{"formula": "In-Ga-Zn oxide (amorphous, 1:2:1 metal atomic ratio)", "case": "In atom (bonded to 5 O; 3.50 Å from the defect) at an O vacancy holding one H (charge -1; as H on metal; the missing O was bonded to 3 In and 1 Ga; nearest metals Ga at 2.3 Å, In at 2.3 Å, In at 2.4 Å, In at 2.5 Å and Zn at 3.1 Å)", "xc": "r2SCAN", "remark": "not checked against measurements; a learned potential made the glass; it may ionize in a larger cell; metals trap two of the electrons, and in HSE06 such forms are almost never as stable as charge +1; includes a lasting rearrangement of the glass; without the cell's charged background, about 0.2 eV higher per unit of positive charge; with the core hole its sign may differ", "initial-state In 1s binding-energy shift (relative to its element's mean in the defect-free film) [eV]": -0.18, "initial-state In 1s binding-energy shift (relative to the same atom without the defect) [eV]": -0.12}
{"formula": "In-Ga-Zn oxide (amorphous, 2:1:1 metal atomic ratio)", "case": "In atom (bonded to 7 O; to 6 O without the defect; 2.71 Å from the defect) at interstitial H (charge -1; as a hydroxyl; nearest metals Ga at 2.4 Å, In at 2.7 Å, In at 2.7 Å, In at 2.8 Å and In at 2.8 Å)", "xc": "r2SCAN", "remark": "not checked against measurements; a learned potential made the glass; metals trap two of the electrons, and in HSE06 such forms are almost never as stable as charge +1; without the cell's charged background, about 0.2 eV higher per unit of positive charge; with the core hole its sign may differ", "initial-state In 1s binding-energy shift (relative to its element's mean in the defect-free film) [eV]": -0.05, "initial-state In 1s binding-energy shift (relative to the same atom without the defect) [eV]": -0.15}
{"formula": "amorphous InGaZnO4", "case": "In atom (bonded to 5 O; 3.50 Å from the defect) at interstitial H (charge -1; as H on metal; nearest metals Ga at 1.5 Å, Zn at 2.3 Å, Ga at 2.5 Å, Ga at 2.9 Å and Zn at 3.0 Å)", "xc": "r2SCAN", "remark": "not checked against measurements; a learned potential made the glass; the structure isn't a minimum in HSE06; usually not the lowest form at this charge; without the cell's charged background, about 0.2 eV higher per unit of positive charge; with the core hole its sign may differ", "initial-state In 1s binding-energy shift (relative to its element's mean in the defect-free film) [eV]": -0.28, "initial-state In 1s binding-energy shift (relative to the same atom without the defect) [eV]": 0.25}
{"formula": "amorphous In-Zn oxide (In:Zn = 1:5)", "case": "In atom (bonded to 6 O; 3.72 Å from the defect) at an O vacancy holding one H (charge +1; as H on metal; the missing O was bonded to 4 Zn; nearest metals Zn at 1.8 Å, Zn at 1.8 Å, Zn at 2.4 Å, Zn at 2.9 Å and Zn at 3.1 Å)", "xc": "r2SCAN", "remark": "not checked against measurements; a learned potential made the glass; without the cell's charged background, about 0.2 eV higher per unit of positive charge; with the core hole its sign may differ", "initial-state In 1s binding-energy shift (relative to its element's mean in the defect-free film) [eV]": -0.26, "initial-state In 1s binding-energy shift (relative to the same atom without the defect) [eV]": -0.32}
{"formula": "amorphous In-Zn oxide (In:Zn = 1:3)", "case": "In atom (with a share of the trapped electrons; neighbours O at 2.16, 2.19, 2.22 and 2.28 Å; nearest metal Zn at 2.77 Å; 1.89 Å from the defect) at an O vacancy (charge 0; the missing O was bonded to 2 In and 2 Zn; nearest metals Zn at 1.5 Å, In at 1.9 Å, In at 2.4 Å, Zn at 2.6 Å and Zn at 3.0 Å)", "xc": "r2SCAN", "remark": "not checked against measurements; a learned potential made the glass; it may ionize in a larger cell; includes a lasting rearrangement of the glass; with the core hole its sign may differ", "initial-state In 1s binding-energy shift (relative to its element's mean in the defect-free film) [eV]": 0.12, "initial-state In 1s binding-energy shift (relative to the same atom without the defect) [eV]": 0.16}
{"formula": "amorphous In-Ga-Zn oxide (In:Ga:Zn = 3:1:2)", "case": "In atom (bonded to 6 O; 2.65 Å from the defect) at interstitial H (charge +1; as a hydroxyl; nearest metals In at 2.6 Å, In at 2.7 Å, Ga at 2.9 Å, In at 3.0 Å and Ga at 3.1 Å)", "xc": "r2SCAN", "remark": "not checked against measurements; a learned potential made the glass; without the cell's charged background, about 0.2 eV higher per unit of positive charge; with the core hole its sign may differ", "initial-state In 1s binding-energy shift (relative to its element's mean in the defect-free film) [eV]": -0.39, "initial-state In 1s binding-energy shift (relative to the same atom without the defect) [eV]": 0.12}
{"formula": "amorphous In-Ga oxide (In:Ga = 3:1)", "case": "In atom (bonded to 6 O; to 5 O without the defect; 3.92 Å from the defect) at an O vacancy (charge 0; the missing O was bonded to 2 In and 1 Ga; nearest metals Ga at 1.6 Å, In at 2.0 Å, In at 2.6 Å, In at 2.9 Å and In at 3.7 Å)", "xc": "r2SCAN", "remark": "not checked against measurements; a learned potential made the glass; with the core hole its sign may differ", "initial-state In 1s binding-energy shift (relative to its element's mean in the defect-free film) [eV]": 0.07, "initial-state In 1s binding-energy shift (relative to the same atom without the defect) [eV]": 0.09}
{"formula": "In-Ga-Zn oxide (amorphous, 4:1:1 metal atomic ratio)", "case": "In atom (bonded to 4 O and 1 H; to 5 O without the defect; 1.94 Å from the defect) at an O vacancy holding two H (charge 0; as two H on metals; the missing O was bonded to 4 In; nearest metals In at 2.2 Å, In at 2.2 Å, In at 2.2 Å, In at 2.3 Å and In at 3.7 Å)", "xc": "r2SCAN", "remark": "not checked against measurements; a learned potential made the glass; includes a lasting rearrangement of the glass; with the core hole its sign may differ", "initial-state In 1s binding-energy shift (relative to its element's mean in the defect-free film) [eV]": 0.53, "initial-state In 1s binding-energy shift (relative to the same atom without the defect) [eV]": 0.47}
{"formula": "In-Ga-Zn oxide (amorphous, 2:1:2 metal atomic ratio)", "case": "In atom (bonded to 5 O; 3.84 Å from the defect) at an O vacancy holding two H (charge +2; as one H on metal and a hydroxyl; the missing O was bonded to 2 In and 2 Zn; nearest metals In at 2.2 Å, In at 2.6 Å, Zn at 2.7 Å, Zn at 3.0 Å and In at 3.8 Å)", "xc": "r2SCAN", "remark": "not checked against measurements; a learned potential made the glass; the structure isn't a minimum in HSE06; without the cell's charged background, about 0.2 eV higher per unit of positive charge; with the core hole its sign may differ", "initial-state In 1s binding-energy shift (relative to its element's mean in the defect-free film) [eV]": -0.11, "initial-state In 1s binding-energy shift (relative to the same atom without the defect) [eV]": 0.15}
{"formula": "glassy In₂O₃", "case": "In atom (neighbours O at 2.04, 2.11, 2.11, 2.14 and 2.17 Å; nearest metal In at 3.10 Å; 2.07 Å from the defect) at an O vacancy (charge +2; the missing O was bonded to 3 In; nearest metals In at 2.1 Å, In at 2.1 Å, In at 2.3 Å, In at 3.5 Å and In at 3.6 Å)", "xc": "r2SCAN", "remark": "not checked against measurements; a learned potential made the glass; includes a lasting rearrangement of the glass; without the cell's charged background, about 0.2 eV higher per unit of positive charge; with the core hole its sign may differ", "initial-state In 1s binding-energy shift (relative to its element's mean in the defect-free film) [eV]": -0.22, "initial-state In 1s binding-energy shift (relative to the same atom without the defect) [eV]": -0.63}
{"formula": "In-Ga-Zn oxide (amorphous, 5:1:6 metal atomic ratio)", "case": "In atom (bonded to 5 O; 3.15 Å from the defect) at interstitial H (charge -1; as a hydroxyl; nearest metals Zn at 2.4 Å, Zn at 2.5 Å, In at 2.6 Å, In at 2.6 Å and In at 3.1 Å)", "xc": "r2SCAN", "remark": "not checked against measurements; a learned potential made the glass; it may ionize in a larger cell; metals trap two of the electrons, and in HSE06 such forms are almost never as stable as charge +1; includes a lasting rearrangement of the glass; without the cell's charged background, about 0.2 eV higher per unit of positive charge; with the core hole its sign may differ", "initial-state In 1s binding-energy shift (relative to its element's mean in the defect-free film) [eV]": -0.10, "initial-state In 1s binding-energy shift (relative to the same atom without the defect) [eV]": -0.01}
{"formula": "In-Ga-Zn oxide (amorphous, 1:3:2 metal atomic ratio)", "case": "In atom (bonded to 5 O; 3.88 Å from the defect) at interstitial H (charge -1; as H on metal; nearest metals Ga at 1.5 Å, Zn at 2.5 Å, In at 2.5 Å, Ga at 3.0 Å and Zn at 3.4 Å)", "xc": "r2SCAN", "remark": "not checked against measurements; a learned potential made the glass; usually not the lowest form at this charge; without the cell's charged background, about 0.2 eV higher per unit of positive charge; with the core hole its sign may differ", "initial-state In 1s binding-energy shift (relative to its element's mean in the defect-free film) [eV]": -0.35, "initial-state In 1s binding-energy shift (relative to the same atom without the defect) [eV]": -0.54}